DFT results

the reaction Ir(CH2CCH2)(CO)3* → Ir(CO)3* + CH2CCH2* on Ir(111) precovered with 6.2 CH3C per nm², 1.61 nm² cell by rev-vdW-DF2 -> r(Ir···C) of the scissile bond in the transition structure 2.67 Å, TS imaginary mode frequency with a frozen slab (absolute value) 93 cm-1, q<sub>ads</sub>(TS), net Bader charge -0.73 e, ZPE correction to E<sub>a</sub>,fwd -0.01 eV